Computed values

According to rev-vdW-DF2, SiCl$_{4}$ on EtCp-precovered (1.9 nm⁻²) Co/Si-terminated CoSi(100) (lateral cell area: 1.56 nm²) (remark: this method missed its lab check on clean surfaces; the clean surface's cell may differ in width) has an adsorption energy penalty vs. the clean surface (positive = weaker binding) of 0.10 eV.
At the RPBE//rev-vdW-DF2 level, atomic I adsorbed on Ru(0001) precovered with 1.3 hfac per nm² (1.59 nm² cell, hfac: hexafluoroacetylacetonate) (remark: the same calculation in rev-vdW-DF2 missed its lab check on clean surfaces; the clean surface's cell may differ in width) shows an adsorption energy penalty vs. the clean surface (positive = weaker binding) of -0.01 eV.
According to rev-vdW-DF2, a single H atom bound to the Rh(211) slab already carrying 2.2 C2H5C5H4 fragments per nm² (lateral cell area: 1.78 nm²) (remark: this method missed its lab check on clean surfaces; the search may have missed a lower arrangement of the layer; the clean surface's cell may differ in width) has an adsorption energy penalty vs. the clean surface (positive = weaker binding) of 0.06 eV.
At the r2SCAN+rVV10//rev-vdW-DF2 level, SiHI$_{3}$ on nickel-terminated δ-Ni$_{2}$Si(100) (axes b < a < c) with a pre-existing PF$_{3}$ coverage of 2.9 per nm² (lateral cell area: 1.05 nm²) (remark: the same calculation in rev-vdW-DF2 missed its lab check on clean surfaces; the layer rearranges into a higher form than its reference, and a lower one may exist; an adsorbate has partly split; an adsorbed state may be short-lived; it may split as it lands) shows an adsorption energy penalty vs. the clean surface (positive = weaker binding) of 0.05 eV.